## orthorhombic AlGa2As3 [Imm2], +1.6% strain along the [010] axis, no transverse cell relaxation
DFT-PBEsol results
calculated smallest direct gap: 0.705 eV

## trigonal AgLaOTe [P3m1]
DFT-HSE06 results
calculated smallest direct gap: 0.410 eV